Simulation summary

Q: What does optB88-vdW on rev-vdW-DF2 geometries give for an ordered monolayer of the sulfonic acid C8H18O3S (R-SO3H → RSO3* + H*, R = octyl, H* on a surface anion) on clean β-Ga₂O₃(010) (remark: not checked against measurements; the uncoated surface has a lower, rebuilt form; a small difference, which magnifies errors)?
A: The energy change per molecule added on taking the packing density from 1.46 to 2.91 per nm² (negative if energy is released) is -3.1 eV and the energy change per molecule added on taking the packing density from 2.91 to 4.37 per nm² (negative if energy is released) is -3.4 eV.

Task: estimate the rev-vdW-DF2 result for the band of the O-H stretch of OH bonded to Si (one mode per cell) at the reacting site before the step O-SiMe3* + SiCl4 → O-SiCl3* + SiMe3Cl (earlier: SiMe3(NMe2) binds at O-H and loses NMe2 as HNMe2) on α-cristobalite SiO2(101) with 4.9 single silanols per nm² (1.6 nm² cell) (remark: not checked against measurements).
Answer: per-cell infrared absorption intensity for light polarized normal to the surface 30 km/mol

Q: What does transition-state theory with Eckart tunneling on ωB97M-V//ωB97X-D3(BJ) give for the protonolysis reaction BCl₂OH(g) + H₂O(g) → BCl(OH)₂(g) + HCl(g) (remark: this method missed its lab check on rates)?
A: The log10 k_HPL at 100 °C (k in cm³/molecule/s) is -19.9, the log10 k_HPL at 200 °C (k in cm³/molecule/s) is -18.6, the log10 k_HPL at 300 °C (k in cm³/molecule/s) is -17.7 and the log10 k_HPL at 400 °C (k in cm³/molecule/s) is -17.0.

Q: What does GGA-PBEsol give for wurtzite GaN with Zn on 16.7% of the cation sites and Hf on 16.7% of the cation sites ((0001) film at 0% biaxial strain, one quasi-random Ga32Zn8Hf8N48 cell, uniform polarization reversal through the layered hexagonal structure) (remark: not checked against measurements)?
A: The ferroelectric switching barrier is 353.1 meV per formula unit, the energy of the polarization-reversed state with respect to the starting state, for a fixed dopant arrangement is -3.9 meV per formula unit and the ½ΔP on switching, c-axis component is 123.2 μC/cm2.

Q: What does r2SCAN on r2SCAN+rVV10 geometries give for a surface O atom (bonded to 2 Ti, and to Si of the adsorbate; level with the adsorbate-free surface's top heavy atom; one of 2 alike) beside the adsorbed product of the step SiH3* → SiH2* + H* (earlier: SiH3(NiPr2) dissociates at its bond to NiPr2) on pristine (101) facet of anatase TiO₂ (adsorbate coverage of 0.86 per nm²) (remark: the product may have lower forms)?
A: The O Bader charge (ground state) is -1.44 e, the final-state partial charge on O from Bader analysis, including the charge of the core hole is -0.87 e and the spread of the O 1s initial-state shifts across like atoms (highest minus lowest) is 0.06 eV.

Q: What does HSE06 hybrid DFT give for a vacancy of O next to a vacancy of Y in cubic Y2O3 in Ia-3 (charge 0, spin 1/2, on the Y site with 6 O at a mean 2.28 Å, about C1 symmetry, nucleus: Y with 6 O at 2.12 to 2.39 Å, 2.39 Å from the atom with the most spin) (remark: this charge is never the stable one; the isotropic part lacks core polarization)?
A: The ⁸⁹Y Fermi contact coupling a_iso is 5.22 MHz and the ⁸⁹Y uniaxial hyperfine constant (A∥ − a_iso)/2 is 0.26 MHz.

Task: estimate the r2SCAN meta-GGA result for the complex formed by a H interstitial and In at the Hf position in monoclinic HfO₂ (total spin moment of 1 μB in the -1 charge state and 0 μB in the -2 charge state, with a metastable structure in the -2 charge state) (remark: one charge is never the lowest (negative U); the pair isn't bound at some charges; one charge would lose its carrier to a band; this method missed its lab check).
Answer: (1-/2-) charge transition level above the VBM 4.89 eV and (1-/2-) charge transition level below the CBM -0.31 eV

Q: What does RPBE//r2SCAN+rVV10 give for the reaction PH3(g) → PH2* + H* (dissociative adsorption; PH2 goes to the Ga atom and H to the As atom) at two bonded surface atoms (bare Ga and bare As) on clean GaAs(110) surface under +3.0% in-plane strain (1.44 nm² simulation cell) (remark: r2SCAN+rVV10 missed its lab check on barriers)?
A: The activation energy from the adsorbed state is 1.25 eV, the energy of the transition state above the separated reactants is 1.04 eV and the activation energy of the reverse reaction is 1.10 eV.

Task: estimate the DD-PBE0 on HSE06 geometries result for Li on Zn's site next to W on In's site in InGaZnO4 in P2/m (Ga and Zn ordered in rows, charge 0, spin 1, on the In site with 6 O at a mean 2.19 Å, about C1 symmetry, nucleus: In with 6 O at 2.15 to 2.25 Å, 3.3 Å from the atom with the most spin) (remark: sensitive to the k-mesh).
Answer: indium-115 quadrupole coupling constant eQV_zz/h 161 MHz and net spin within the atom's Voronoi cell 0.021 electrons

Q: What does G0W0@ωB97X-D3(BJ)//ωB97X-D3(BJ) give for gaseous SnCl3(SMe) (name: trichloro(methanethiolato)tin) (remark: not checked against measurements)?
A: The electron binding energy of occupied level 8, numbered downward from the highest with degenerate levels taken together is 14.1 eV, the electron binding energy of occupied level 9, numbered downward from the highest with degenerate levels taken together is 15.8 eV, the electron binding energy of occupied level 10, numbered downward from the highest with degenerate levels taken together is 17.1 eV, the electron binding energy of occupied level 11, numbered downward from the highest with degenerate levels taken together is 21.2 eV, the electron binding energy of occupied level 12, numbered downward from the highest with degenerate levels taken together is 24.9 eV and the electron binding energy of occupied level 13, numbered downward from the highest with degenerate levels taken together is 25.0 eV.

Q: What does ωB97M(2) with measured sublimation enthalpies and rev-vdW-DF2's formation energy of the solid give for the reaction MoF₆(g) + 4 SiH₃N(CH₃)₂(g) → MoSi₂(s) + 2 SiHF₃(g) + 4 HN(CH₃)₂(g) + 3 H₂(g) (remark: the same calculation in ωB97M-V missed its lab check)?
A: The ΔrH(298 K) is -8.69 eV.

Q: What does r2SCAN+rVV10 give for Cl-covered Rh(100) at a coverage of 7.0 Cl atoms/nm², starting from the clean surface (in-plane supercell area: 1.15 nm2) (remark: its electronic state is in doubt; r2SCAN+rVV10's magnetism here may be an artefact; this method missed its lab check on level shifts)?
A: The work function is 4.82 eV and the modification-induced work function change, ΔΦ is -0.38 eV.

Task: estimate the PBEsol on HSE06 geometries result for the complex formed by a H interstitial and O at the P position in 3C-GaP (charge +1, spin 1/2, about Cs symmetry, nucleus: P with 4 Ga at 2.33 to 2.36 Å, 2.33 Å from the atom with the most spin, mean of 2 alike) (remark: this charge is never the stable one; the isotropic part lacks core polarization; in a test radical the isotropic part was over 25% off the all-electron value).
Answer: isotropic component of the phosphorus-31 hyperfine tensor 30.9 MHz and ³¹P dipolar HFC A_dip (A∥ = A_iso + 2A_dip) 14.9 MHz

Task: estimate the HSE06 on r2SCAN geometries result for 3C-SiC (space group F-43m) doped with 1.5×10²¹ cm⁻³ V occupying 3.12% of the Si sites (ordered neutral dopants, r2SCAN lattice parameters of the pristine host, site symmetry -42m, spin-orbit coupling neglected) (remark: not checked against measurements; another form is close in energy, and other methods may prefer it).
Answer: computed average energy of the spin-majority V d gap state, referenced to the valence-band maximum 0.48 eV, computed lower edge of the majority-spin in-gap V d band relative to the VBM 0.48 eV, computed E_top of the majority-spin V d gap level − E_VBM 0.48 eV, occupancy of the majority-spin V d-like gap state 100 % and share on V of the majority-spin V d level in the gap 70 %

Task: estimate the r2SCAN+rVV10 result for the etch step (*Ge)GeF3 + F2(g) → *GeF + GeF4(g) (F2 breaking the last Ge-Ge back bond; once the site has reacted with 2 F2) on germanium (100) surface in the 2×1 reconstruction with one fluorine atom at each end of every dimer (lateral cell size: 1.28 nm²) (remark: may include the relief of strain in an etched pit).
Answer: new Ge-F bond length in the product 1.76 Å

Q: What does HSE06 hybrid DFT give for In_Al point defect close to the interface of amorphous Al₂O₃ on amorphous InGa₃Zn₂O₈ (distance to interface 2 = 4.8 Å, in a-Al₂O₃, O coordination number 5) (remark: one site in one model; shallow levels aren't counted)?
A: The equilibrium charge state over the entire bandgap of amorphous InGa₃Zn₂O₈ is 0.00 e.